HSE06 run on Pt3In in C2/m, neutral Pt vacancy (site 3 of 3), 32-atom cell, Pt-rich (remark: doubtful: it includes the strain energy of another functional's geometry) finished: energy of formation = 1.00 eV
PBEsol run on zirconium molybdenum oxide ZrMoO4 in Cmmm, orthorhombic, neutral Zr monovacancy, 24 atoms per supercell, pure elements as reference finished: energy of formation = 5.91 eV
PET-MAD-S 1.6 (machine-learned potential) run on MgAu6In intermetallic in P-6m2, hexagonal, neutral Au monovacancy (site 1 of 2), 24 atoms per supercell, pure elements as reference finished: energy of formation = 0.41 eV
PET-OMat-S (machine-learned potential) run on TiRh4Al3 intermetallic in P4/mmm, tetragonal, neutral Rh monovacancy, 32 atoms per supercell, pure elements as reference finished: energy of formation = 2.19 eV
PET-OMat-S+D3(BJ) (machine-learned potential) run on Sn3Sb4 in P-43m, neutral Sn interstitial, 28-atom cell, Sb-rich finished: energy of formation = 0.13 eV
PET-MAD-S 1.6 (machine-learned potential) run on indium aluminum arsenide In5AlAs6 in R3, rhombohedral, neutral interstitial Cu atom, 24 atoms per supercell, pure elements as reference finished: energy of formation = 1.16 eV
PBEsol run on barium lanthanum manganese oxide BaLa2Mn2O7 in I4/mmm, tetragonal, neutral Mn monovacancy, 24 atoms per supercell, pure elements as reference finished: energy of formation = 2.61 eV
PET-MAD-S 1.6 (machine-learned potential) run on scandium indium zinc selenide ScInZnSe3 in Cmcm, orthorhombic, neutral In-on-Zn antisite, 36 atoms per supercell, pure elements as reference finished: energy of formation = 1.18 eV
HSE06 run on magnesium rhodium silicide Mg2Rh3Si in Cmmm, orthorhombic, neutral Mg monovacancy (next to 4 Mg, 8 Rh and 2 Si), 36 atoms per supercell, pure elements as reference (remark: doubtful: it includes the strain energy of another functional's geometry) finished: energy of formation = 3.33 eV
LDA run on half-Heusler HfRhAs, neutral Rh self-interstitial, 24 atoms per supercell, pure elements as reference (remark: doubtful: it includes the strain energy of another functional's geometry) finished: energy of formation = 1.63 eV
r2SCAN run on SrGa6 intermetallic in P4/mmm, tetragonal, neutral Sr self-interstitial, Sr-rich environment, 28 atoms per supercell (remark: doubtful) finished: energy of formation = 3.34 eV
HSE06 run on Ta2SnSe4 in Cm, neutral Ta-on-Se antisite (3-fold site), 35-atom cell, from the pure elements (remark: doubtful: it includes the strain energy of another functional's geometry) finished: energy of formation = 3.52 eV
r2SCAN+D3(BJ)-ATM run on Hf5ZrN4O6 in Cm, monoclinic, neutral N monovacancy (site 1 of 4), 32 atoms per supercell, pure elements as reference finished: energy of formation = 5.10 eV
vdW-DF3-opt1 run on Sr6AgIn intermetallic in C2/m, monoclinic, neutral Ag monovacancy, 32 atoms per supercell, pure elements as reference (remark: doubtful: it includes the strain energy of another functional's geometry) finished: energy of formation = 0.70 eV
r2SCAN run on Ga3BNP3 in Amm2, neutral B-on-P antisite (next to 2 B), 32-atom cell, from the pure elements finished: energy of formation = 3.37 eV
LDA run on strontium zinc bismuth antimonide SrZnBiSb in C2/m, monoclinic, neutral Sr monovacancy, 32 atoms per supercell, pure elements as reference (remark: doubtful: it includes the strain energy of another functional's geometry) finished: energy of formation = 3.27 eV
SevenNet-l3i5+D3(BJ) (machine-learned potential) run on In4Se3S in P-3m1, trigonal, neutral Se monovacancy (site 1 of 3), 48 atoms per supercell, pure elements as reference finished: energy of formation = 2.03 eV
HSE06 run on ZrTiPd14 intermetallic in P4/mmm, tetragonal, neutral Pd monovacancy (site 3 of 5), 32 atoms per supercell, pure elements as reference (remark: doubtful: it includes the strain energy of another functional's geometry) finished: energy of formation = 1.74 eV
OFR2 run on Tl2CdGeSe4 in I-42m, neutral Tl vacancy, 32-atom cell, from the pure elements (remark: doubtful: it includes the strain energy of another functional's geometry) finished: energy of formation = 1.46 eV
r2SCAN run on hafnium cobalt silicide Hf3Co4Si4 in Immm, orthorhombic, neutral Hf monovacancy (6-fold site), 33 atoms per supercell, pure elements as reference finished: energy of formation = 3.81 eV
LDA run on barium platinum zinc silicide Ba2Pt3ZnSi4 in P-4m2, tetragonal, neutral interstitial B atom, 30 atoms per supercell, pure elements as reference (remark: doubtful: it includes the strain energy of another functional's geometry) finished: energy of formation = 0.88 eV
LDA run on HfTeHI in R3m, rhombohedral, neutral I monovacancy, 28 atoms per supercell, pure elements as reference (remark: doubtful: it includes the strain energy of another functional's geometry) finished: energy of formation = 3.40 eV
HSE06 run on KVS2O8 in C2/m, monoclinic, neutral O monovacancy (site 3 of 3), 36 atoms per supercell, pure elements as reference (remark: doubtful: it includes the strain energy of another functional's geometry) finished: energy of formation = 3.30 eV
r2SCAN+D3(BJ) run on titanium iridium germanide Ti4Ir7Ge6 in Im-3m, cubic, neutral Ge-on-Ti antisite, 34 atoms per supercell, pure elements as reference finished: energy of formation = 3.28 eV
PBEsol run on YRhPdIn intermetallic in F-43m, cubic, neutral In-on-Rh antisite, 32 atoms per supercell, pure elements as reference finished: energy of formation = 0.90 eV
r2SCAN+D3(BJ) run on lithium hafnium bromide Li2HfBr6 in P-31m, trigonal, neutral Li monovacancy, 27 atoms per supercell, pure elements as reference (remark: doubtful: it includes the strain energy of another functional's geometry) finished: energy of formation = 4.52 eV
MS0 run on InAl5P2As4 in P1, neutral Al-on-As antisite (site 1 of 4), 24-atom cell, from the pure elements (remark: doubtful: it includes the strain energy of another functional's geometry) finished: energy of formation = 3.79 eV
PET-OMat-S (machine-learned potential) run on IrCo5 in Cm, neutral Ir-on-Co antisite (site 4 of 5), 36-atom cell, Co-rich finished: energy of formation = 0.01 eV
r2SCAN run on Sn2Si5C4Ge3 in P1, triclinic, neutral C monovacancy (site 4 of 4), 28 atoms per supercell, pure elements as reference finished: energy of formation = 0.06 eV
HSE06 run on Ga3AlAs2Sb2 in C2, neutral Al-on-Sb antisite, 48-atom cell, from the pure elements (remark: doubtful) finished: energy of formation = 2.27 eV
LDA run on MoNCl3 in P-1, triclinic, neutral Mo monovacancy (site 2 of 2), 40 atoms per supercell, pure elements as reference (remark: doubtful: it includes the strain energy of another functional's geometry) finished: energy of formation = 6.90 eV
PET-OMAD-S (machine-learned potential) run on CaMgSc2Zn4 intermetallic in R-3m, rhombohedral, neutral Ca monovacancy, 32 atoms per supercell, pure elements as reference finished: energy of formation = 1.38 eV